Computed values

Q: What does HSE06 give for the (100) ThBa2S6 surface in P42/nmc, #137 (5.5 Å thick layer)?
A: The average nearest-neighbour interatomic distance is 2.517 Å, the slab thickness between the outermost nuclei is 4.305 Å and the separation of the closest pair of atoms is 2.083 Å.

Task: estimate the r²SCAN result for the (010) Ni$_{2}$Ti$_{4}$P$_{3}$ surface in Amm2, #38 (film thickness 21.4 Å).
Answer: average nearest-neighbour interatomic distance 2.377 Å, slab thickness between the outermost nuclei 20.29 Å and separation of the closest pair of atoms 2.211 Å